Computed values

With r2SCAN+SOC, we obtain for the (0 0 1) surface plane of NbAu2 (#139) (t_film = 12.1 Å) a surface energy per unit area of 1.21 J m⁻².
With hybrid DFT (HSE06), we obtain for the (0 0 1) surface plane of VW2Si6 (#21) (t_film = 6.4 Å) a computed Eg of 0.00 eV.
With DFT (PBEsol), we obtain for the (0 0 1) surface plane of Rb2TiBr4I2 (#12) (t_film = 12.4 Å) a valence band maximum below the vacuum level of 5.79 eV.
Calculations on the (1 0 0) surface plane of TiAl3N4 (#139) (t_film = 10.3 Å) with DFT (PBEsol) yield an electron work function of 2.31 eV.
With DFT (r2SCAN), we obtain for Ti2RhCuAl8 (#123) an a of 4.152 Å and a c-axis lattice parameter of 12.40 Å.
With DFT (r2SCAN), we obtain for Li2SiO3 (Cmc21) a computed Eg of 6.11 eV.
Calculations on the (100) surface of CrCoPt2 (I4/mmm) (3.7 Å film) with DFT (LDA) (remark: not the ground state) yield a magnetic moment of 1.55 μB/atom.
With DFT (r2SCAN), we obtain for Sr2CuAsO (#11) an electron band mass of 0.75 m_0.